DFT results

InGaZnO4 in the amorphous phase, O atom (bonded to 2 Ga and 1 Zn; 2.71 Å from the defect) at interstitial H (charge +1; as a hydroxyl; nearest metals Zn at 2.3 Å, Zn at 2.6 Å, Zn at 2.6 Å, Zn at 2.7 Å and Ga at 2.8 Å) by DFT (r2SCAN) (remark: not checked against measurements; a learned potential made the glass; without the cell's charged background, about 0.2 eV higher per unit of positive charge; with the core hole its sign may differ) => initial-state O 1s binding-energy shift (relative to its element's mean in the defect-free film) 0.21 eV, initial-state O 1s binding-energy shift (relative to the same atom without the defect) -0.16 eV